Computed values

Hf2PbC [P63/mmc] / r²SCAN+rVV10 / volume: 18 Å³/atom
rhombohedral CuFeO₂ / r²SCAN+U / energy of formation: -1.3 eV/atom; vs observed: formation enthalpy = -512.9 kJ/mol, or -1.329 eV/atom (298 K)
alpha-Y₂TiO₅ / G₀W₀@r²SCAN / electrons' onset of fast impact ionisation by G0W0: 9.41 eV / theoretical band gap by G0W0, as the ionisation rates use it: 5.78 eV / holes' onset of fast impact ionisation by G0W0: 15.7 eV / lifetime of electrons 15 eV above the conduction bottom by G0W0: 1.06 fs
Au2O3 [Fdd2] / DFT-r2SCAN / density: 11.08 g/cm³ / energy above competing phases: -46 meV/atom / cohesive energy: 3.22 eV/atom; vs observed: density = 10.61 g/cm³
ordered ZnTe₀.₅S₀.₅ [P-4m2] / full matrix elements in PBEsol, on HSE06's bands / electron mobility from full matrix elements: 560 cm²/(V s)
Sr₂AuIn₃ intermetallic [Cm] / r²SCAN+rVV10 / energy of formation: -0.7 eV/atom
ThZr₂Co₉ intermetallic [R-3m], (01-12) surface plane / DFT-r2SCAN / work function: 4.1 eV
MgBeSn₂P₄ (magnesium beryllium tin phosphide) [I-4] / r²SCAN's bands fitted to HSE06's (with spin-orbit coupling) / band gap of the bands used, in HSE06 with spin-orbit coupling: 1.85 eV
NiIr₃ intermetallic [I4/mmm], (111) surface plane / r²SCAN+rVV10 / surface energy: 3.1 J/m2
YFe₄Al intermetallic [F-43m], (100) surface plane / DFT-r2SCAN / surface energy: 1.8 J/m2
Y₂Be₂SiO₇ [P-42₁m] / DFT-r2SCAN / net moment: 0.0 μB/atom
ZrN [P63/mmc], (10-12) surface / DFT-r2SCAN / work function: 3.5 eV; vs observed: ZrN (Fm-3m): work function = 3.9 eV
Li7V5O12 [C2/m] / r²SCAN+U / density: 3.92 g/cm³ / energy above competing phases: 17 meV/atom
BaNi₂P₃ (barium nickel phosphide) [Cmcm] / DFT-r2SCAN / product of λ and the phonons' mean square energy: 186 meV² / logarithmic mean energy of the phonons that couple in r2SCAN, with any correction for spin-orbit coupling: 15.2 meV
ordered Mg₀.₅Hg₀.₅Te [I-42d] / r²SCAN+rVV10 / net moment: 0.0 μB/atom
CsBeF₃ (cesium beryllium fluoride) [Pnma] / HSE06+D3 / net moment: 0.0 μB/atom
PdSe2 [C2/c], (100) surface / DFT-r2SCAN / surface energy: 0.6 J/m2
Bi₂SeS₂ [Pnma], carriers: electrons, per-atom: 0.05 / DFT-r2SCAN / superconducting temperature with 0.05 electrons per atom in r2SCAN: 5.4 K / superconducting temperature by anisotropic theory with 0.05 electrons per atom in r2SCAN: 5.5 K / electron-phonon coupling λ with 0.05 electrons per atom in r2SCAN: 0.94 / logarithmic mean energy of the phonons that couple with 0.05 electrons per atom in r2SCAN: 7.7 meV
Ag2InBSe4 [I-4] / DFT-HSE06 / net moment: 0.0 μB/atom
Sc₄TiN₅ (scandium titanium nitride) [C2/m] / DFT-r2SCAN / energy of formation: -2.1 eV/atom
Sc₄ON₃ [Cmmm] / DFT-r2SCAN / bulk modulus: 209 GPa
Sc₅Se₄ (scandium selenide) [I4/m] / DFT-r2SCAN (remark: the magnetic order is undecided) / net moment: 0.0 μB/atom
ThSb₂ (thorium antimonide) [P4/nmm] / phonons alone in r²SCAN, at 300 K / mean free path of electrons at 300 K in r2SCAN: 10.5 nm
Ra2Mg(BO3)2 [R-3m] / DFT-r2SCAN / energy of formation: -2.9 eV/atom
Sc3CoSi3 [C2/m] / DFT-r2SCAN / ratio of the second-greatest to the greatest of the three principal plasma energies: 0.74 / share of sunlight that a flat surface absorbs: 50 % / transmittance of daylight through a film 10 nm thick: 30 % / plasmonic quality −ε1/ε2 at 633 nm: 0.00 / reflectance at 633 nm: 43 % / contrast of the reflectance between polarisations at 633 nm: 5 points
InAl2P3 [Imm2], (100) surface / DFT-r2SCAN / surface energy: 0.9 J/m2
SrGeTeO₆ [P312] / r²SCAN, harmonic / lowest optical phonon at Γ (negative if imaginary) by r2SCAN: 126 cm⁻¹ / highest phonon at Γ without the LO shift by r2SCAN: 715 cm⁻¹ / lowest phonon among the waves that double the cell (negative if imaginary) by r2SCAN: 61 cm⁻¹ / most imaginary phonon (negative, or 0 if there is none) by r2SCAN: 0 cm⁻¹ / top of the phonon spectrum by r2SCAN: 740 cm⁻¹ / mean phonon frequency by r2SCAN: 396 cm⁻¹
sulvanite-type Cu₃VTe₄(100) surface / r²SCAN+rVV10 (remark: may be polar) / surface energy: 0.7 J/m2
CuSb (copper antimonide) [P6₃/mmc] / r²SCAN+rVV10 / shear modulus: 27 GPa / Young's modulus: 75 GPa
CaMgO2 [Pmmn] / Boltzmann equation in r²SCAN / share of the lattice thermal conductivity that is tunnelling between modes at 300 K by the Boltzmann equation in r2SCAN: 8.94 % / ratio of the best direction's lattice thermal conductivity to the worst's at 300 K by the Boltzmann equation in r2SCAN: 1.42 / lattice thermal conductivity in its worst direction at 300 K by the Boltzmann equation in r2SCAN: 5.44 W/(m K) / mean width of the phonons, as a share of their frequency, at 300 K by the Boltzmann equation in r2SCAN: 5.52 % / mean lattice thermal conductivity in r2SCAN at 300 K: 6.28 W/(m K)
AgZrF₆ (silver zirconium fluoride) [P-1] / DFT-r2SCAN / shear modulus: 12 GPa / Young's modulus: 28 GPa
InGa2AlO6 [Cm], (010) surface / DFT-r2SCAN / surface energy: 1.6 J/m2